Computed values

[OFR2] AlB16Ga7 in P6/mmm (remark: doubtful: it includes the strain energy of another functional's geometry): enthalpy of mixing ΔH_mix from the P6/mmm end members AlB2 and GaB2 = 5.510 meV/atom